DFT results

BaLaIr$_2$Si$_6$ in P4mm (gap: HSE06) was studied in r²SCAN, with independent particles, where its thickness for an optical density of 3 at 193 nm equals 48 nm, its film's refractive index n at 193 nm equals 1.74 and its film's extinction coefficient k at 193 nm equals 2.24. Within r²SCAN+rVV10 with the gap of HSE06, with independent particles, Ag$_3$PS$_4$ in Pmn2$_1$ (gap: HSE06) is found to have a thickness for an optical density of 3 at 193 nm of 77 nm, a film's refractive index n at 193 nm of 2.29 and a film's extinction coefficient k at 193 nm of 1.35. ZnIn$_{22}$SnO$_{32}$ in P$\bar{4}$2m (gap: HSE06) was studied in r²SCAN+rVV10, with independent particles, where its thickness for an optical density of 3 at 193 nm equals 155 nm, its film's refractive index n at 193 nm equals 2.11 and its film's extinction coefficient k at 193 nm equals 0.68. Within r²SCAN with the gap of HSE06, with independent particles, TaON in Pbca (gap: HSE06) is found to have a thickness for an optical density of 3 at 193 nm of 56 nm, a film's refractive index n at 193 nm of 2.04 and a film's extinction coefficient k at 193 nm of 1.88.